According to DFT (r2SCAN), monoclinic AgIrF5 in C2/c has a 4d-projected electron count per Ag site in the occupied bands of 9.9, an occupied Ag 4d band center relative to the valence band maximum of -1.15 eV, a 5d-projected electron count per Ir site in the occupied bands of 6.5, an occupied Ir 5d band center relative to the valence band maximum of -3.26 eV, a 2p-projected electron count per F site in the occupied bands of 5.6 and an occupied F 2p band center relative to the valence band maximum of -4.86 eV.

At the DFT (r2SCAN) level, hexagonal V4AuC2As in P-6m2 shows a 4s-projected electron count per As site in the occupied bands of 1.6, a centre of gravity of the occupied As 4s states with respect to the Fermi energy of -12.13 eV, a 4p-projected electron count per As site in the occupied bands of 3.6 and a centre of gravity of the occupied As 4p states with respect to the Fermi energy of -4.46 eV.

At the DFT (r2SCAN) level, orthorhombic Mn2Pd5Sb in Pbam shows an average volume of manganese atoms by Bader partitioning of 11.3 Å3, an average volume of palladium atoms by Bader partitioning of 17.1 Å3 and an average volume of antimony atoms by Bader partitioning of 17.8 Å3.

At the DFT (r2SCAN) level, orthorhombic YAl4 in Imma shows a C_abs/V of a small sphere in water (400–700 nm) of 8.9 μm²/μm³ and a C_abs/V of a small sphere in water (700–1350 nm) of 3.1 μm²/μm³.

According to hybrid DFT (HSE06), monoclinic PrPmIn2Te4 in P2/m (remark: 4f levels left out) has a theoretical band gap of 0.08 eV.

According to r²SCAN+rVV10 shifted to the HSE06 gap, rhombohedral CsNaLiP in R3m has a refractive index for 589 nm light polarised normal to the c axis of 2.91 and a refractive index n_c at 589 nm of 3.28.

At the r²SCAN+rVV10 level, C2H7N3S in P21/c shows a m*_h,b of 4.2 m0, an effective mass of holes at 12° to the c-axis of 4.6 m0 and a m* of holes at 12° from the normal to (100) of 9.4 m0.

According to DFT (r2SCAN), tetragonal BaCrCoP2 in I-4m2 (remark: metallic, and in good metals electrons carry most of the heat) has a ratio of bulk modulus to shear modulus of 1.48, a v_l of 4.77 km s⁻¹, a shear wave velocity of 2.84 km s⁻¹, a mean sound velocity v_m of 3.15 km s⁻¹, a Debye temperature T_D of 350 K and a lower limit of lattice thermal conductivity of 0.81 W/m-K.

According to DFT (r2SCAN), Pd3Ag4Au in Immm has a CIELAB lightness of 82, a redness (a*) of 2, a CIELAB b* of 5 and a chroma C* of 5.

At the DFT (r2SCAN) level, trigonal CdAlNpO6 in P-31c shows an energy above the convex hull of 116 meV atom⁻¹, a cohesive energy per atom of 5.35 eV per atom, a mass density of 7.02 g/cc and a formation energy per atom including spin-orbit coupling of -2.502 eV per atom.

According to DFT (r2SCAN), tetragonal Am2GeMoO8 in I-4 has a valence-band effective DOS at 300 K of 7.4e+20 cm⁻³, a VB1–VB2 splitting in the spin channel of the VBM of 0.00 eV and a ΔE to VB top of opposite spin of 1.85 eV.

At the r²SCAN+rVV10 level, monoclinic NaTcH2Cl8 in C2/m shows a formation enthalpy of -1.00 eV per atom.